Simulation summary

- α-cristobalite SiO2(101) with 4.9 single silanols per nm², P atom (in a molecule with no bond to the surface; bonded to 3 C) of intact adsorbed PEt3, coverage 0.61 per nm²: HSE06 ΔSCF on r2SCAN+rVV10 geometries (remark: not checked against measurements) core-level P 2p3/2 binding-energy shift (relative to P bonded to 3 C in gaseous PEt3) 0.25 eV
- gaseous phosphorus trifluoride (PF3), P atom (bonded to 3 F), isolated molecule: all-electron r2SCAN ΔSCF on r2SCAN+rVV10 geometries EB(P 2p3/2) − EB(P 2p3/2 of P bonded to 3 H in gas-phase PH3) 4.44 eV